Pmc21 AlInN2(100) [wurtzite (11-20)] on Pm-3m SrTiO3(100) was studied in r2SCAN+rVV10, where its work of separation per unit area equals 2.96 J/m2, its smallest cross-interface atomic separation equals 1.88 Å and its potential step due to the interface dipole equals 0.540 eV.
Cs₂S₃(010) (Cmc2₁)/Cu₂ZnSnS₄(001) (I4̄) was studied in r2SCAN+rVV10, where its work of separation per unit area equals 0.858 J/m2 and its smallest cross-interface atomic separation equals 2.24 Å.